- amorphous-phase InGaZnO$_{4}$, O atom (bonded to 3 In and 1 Zn; 3.31 Å from the defect) at an O vacancy holding one H (charge +1; as H on metal; the missing O was bonded to 1 In and 2 Ga; nearest metals Ga at 1.9 Å, Ga at 2.1 Å, In at 2.3 Å, Zn at 2.8 Å and Zn at 3.1 Å): r²SCAN (remark: such values missed their lab check; a learned potential made the glass; includes a lasting rearrangement of the glass) C_Q (e²qQ/h) of ¹⁷O -2.33 MHz, asymmetry parameter of the nuclear quadrupole interaction 0.60
- amorphous oxide with a metal composition of In:Ga:Zn = 1:3:2, O atom (bonded to 1 Ga and 2 Zn; 2.74 Å from the defect) at interstitial H (charge -1; as H on metal; nearest metals Ga at 1.6 Å, Zn at 2.0 Å, Ga at 2.6 Å, Ga at 2.9 Å and Ga at 3.0 Å): LAK on r²SCAN geometries (remark: such values missed their lab check; a learned potential made the glass; usually not the lowest form at this charge) C_Q (e²qQ/h) of ¹⁷O 4.34 MHz